crystal, symmetry, system, method, result
Pt4Cu3, I4/mmm, "(100) surface, 5.4 Å film", r²SCAN+SOC, vacuum work function 5.22 eV
CsPbTlBr6, P312, "(11-20) surface, 3.8 Å film", PBEsol, surface energy 0.10 J/m²